First-principles data

Mn5Ge3 (space group P6_3/mcm) by DFT-r2SCAN → enthalpy of formation -0.19 eV/atom
TiTe7S8O32 (space group P1) by DFT-HSE06 → enthalpy of formation -1.11 eV/atom
CdTi8Sn15O32 (space group Cm) by r2SCANh → enthalpy of formation -2.20 eV/atom
Cu2ScTe3 (space group C2/m) by DFT-r2SCAN → enthalpy of formation -0.64 eV/atom
InGaTe3 (space group Cc) by HSE06+D3 → enthalpy of formation -0.37 eV/atom
Zn8Ga15BO32 (space group R-3m) by r2SCANh → enthalpy of formation -1.99 eV/atom
Zr5Se8 (space group Cm) by DFT-r2SCAN → enthalpy of formation -1.51 eV/atom
Ga8RhTa7F48 (space group P1) by DFT-r2SCAN → enthalpy of formation -2.94 eV/atom
NaSb5O8 (space group P-1) by DFT-HSE06 → enthalpy of formation -1.35 eV/atom
Sc3PdCu8 (space group R-3m) by DFT-r2SCAN → enthalpy of formation -0.26 eV/atom
Sr2RhZn (space group R3m) by DFT-r2SCAN → enthalpy of formation -0.37 eV/atom
ordered Ge0.0625Si0.9375F4 (space group P-43m) by DFT-r2SCAN → enthalpy of formation -3.33 eV/atom
Sr4Zr3TiO12 (space group I4mm) by r2SCAN+rVV10 → enthalpy of formation -3.57 eV/atom
Li5Ni2CuN3 (space group Amm2) by DFT-r2SCAN → enthalpy of formation -0.37 eV/atom
orthorhombic tin tungstate by r2SCAN+rVV10 → enthalpy of formation -2.07 eV/atom [experiment: SnWO4 (phase not stated): formation enthalpy -1163 kJ/mol, or -2.009 eV/atom (298 K)]
PbCu3S4 (space group P3m1) by DFT-r2SCAN → enthalpy of formation -0.35 eV/atom